formula & space group & case & functional & remark & result \\
\hline
GaRh$_6$V & P4/mmm & - & DFT-r2SCAN & - & lattice constant a 3.794 Å; lattice constant c 7.564 Å \\
CuNbPt & P$\bar{6}$m2 & - & BEEF-vdW & doubtful: it includes the strain energy of another functional's geometry & formation energy -0.34 eV per atom \\
hexagonal Gd2O3 & P-3m1 & Sr substituting for Gd, 1 in 12 & DFT-PBEsol & - & lattice constant a 3.720 Å; lattice constant c 5.842 Å; mean distance from the doped site to its 7 nearest neighbours 2.535 Å; change in volume per atom 1.062 % \\
InAl4As4Sb & R3m & (11-20) surface, 6.2 Å film & HISS & doubtful: it includes the strain energy of another functional's geometry & surface energy 0.79 J/m² \\
chalcopyrite CdGeP2 & I-42d & V substituting for Cd, 25% V & TASK & - & net spin moment of the cell 3 μB; largest spin moment on one atom 2.549 μB \\
PTeY$_2$ & R$\bar{3}$m & - & r2SCAN+SOC & - & density of states within about 0.4 eV of the Fermi level 0.353 states/eV per atom \\
La3Bi7 & Cmmm & (010) surface, 13.1 Å film & DFT-HSE06 & doubtful: it includes the strain energy of another functional's geometry & surface energy 0.51 J/m² \\
(110)-oriented AlCo$_8$ surface & I4/mmm & 10.5-Å-thick slab & DFT-HSE06 & doubtful: it includes the strain energy of another functional's geometry & surface energy 1.80 J/m² \\
C40 CrSi2 & P6222 & Nb substituting for Si, 1 in 18 & SCAN+rVV10 & doubtful: it includes the strain energy of another functional's geometry & substitution energy 2.30 eV \\
Au$_2$Nb$_3$ & - & (110) slab, about 10 Å thick, with vanadium in place of the outermost niobium & DFT-PBEsol & - & density of states within about 0.2 eV of the Fermi level 0.787 states/eV per atom \\
(100)-oriented MnNi$_3$ surface & I4/mmm & 5.3-Å-thick slab & DFT-r2SCAN & - & density of states within about 0.2 eV of the Fermi level 0.835 states/eV per atom; spin polarisation near the Fermi level -62.71 %; largest spin moment on one atom 4.077 μB \\
BaCuIrNi & R3m & - & DFT-r2SCAN & - & density of states within about 0.4 eV of the Fermi level 0.734 states/eV per atom \\